Computed values

crystal; symmetry; system; theory; remark; result
Cu3Al2InSe6 (copper aluminum indium selenide); C2; -; HISS+SOC; -; computed band gap Eg 1.6 eV
MgZr6N (magnesium zirconium nitride); P-1; Hf_Zr defect (14-fold site), 1 in 18; r²SCAN+SOC; -; density of states N(E) averaged over approximately EF ± 0.4 eV 0.870 states/eV per atom
Zr-Rh-Cu-In compound ZrRhCuIn; F-43m; (110) facet, 9.1 Å film; DFT-PBEsol; -; work function Φ 4.0 eV
Ce2InGe2 (cerium indium germanide); P4/mbm; -; DFT (r2SCAN); -; magnetic moment per atom 0.4 μ_B/atom
Hf4S5Se3; P3m1; Nb_Hf defect (site 2 of 4), 1 in 12; HSE06+D3(BJ); -; computed highest occupied to lowest unoccupied eigenvalue gap 0.000 eV
beta-tungsten; -; Li_W defect (12-fold site), 1 in 32; DFT (LDA); -; density of states N(E) averaged over approximately EF ± 0.4 eV 0.474 states/eV per atom
Mo2V2S5Te3; P3m1; Vac_Mo^{0} defect (next to 6 S), 36-atom cell; DFT (r2SCAN); -; "density of states N(E) averaged over approximately EF ± 0.4 eV 0.383 states/eV per atom; spin polarisation in the vicinity of the Fermi level 1.07 %; net spin magnetic moment per cell 6.103 μ_B; largest on-site spin moment 1.149 μ_B"
Zr-Sn compound Zr2Sn; Pnma; Zr_i^{0} defect, 24-atom cell, Zr-rich; DFT-PBEsol; -; E_f 4.6 eV
Cs2PbZn2S4 (cesium lead zinc sulfide); C2/m; -; PBEsol+D3(BJ); doubtful: it includes the strain energy of another functional's geometry; E_form -1.0 eV per atom
MgZn2S3 (magnesium zinc sulfide); Imm2; (010) facet, 17.4 Å film; WC; -; conduction band minimum below the vacuum level 4.0 eV
aragonite (calcium carbonate); -; (001) facet, 15.9 Å film; DFT (LDA); -; conduction band minimum below the vacuum level 1.3 eV
RhNi4; I4/m; (110) surface, 4.0 Å film; DFT (r2SCAN); -; work function Φ 4.2 eV
ScSbSe2Te; Cm; sheet, 2 layers; r²SCAN+D3(BJ); -; cleaving energy 0.4 J m-2
Zr3GeN2; P63/mmc; Hf substituting for Zr (3-fold site), 1 in 18; DFT-PBEsol; -; density of states N(E) averaged over approximately EF ± 0.4 eV 0.341 states/eV per atom
In2Al2P3As; Cm; Sn substituting for As, 1 in 4; hybrid DFT (HSE06); doubtful: the moment doesn't fit the electron count, so bands are partly filled on this k-mesh; "computed largest eigenvalue gap in the neighborhood of the Fermi level 0.628 eV; computed highest occupied to lowest unoccupied eigenvalue gap 0.000 eV; net spin magnetic moment per cell 0.500 μ_B; largest on-site spin moment 0.083 μ_B"
PbTi3O7 (lead titanium oxide); P21/m; Sc_Ti defect (site 3 of 3), 1 in 12; r²SCAN+rVV10; doubtful: it includes the strain energy of another functional's geometry; substitution energy 1.0 eV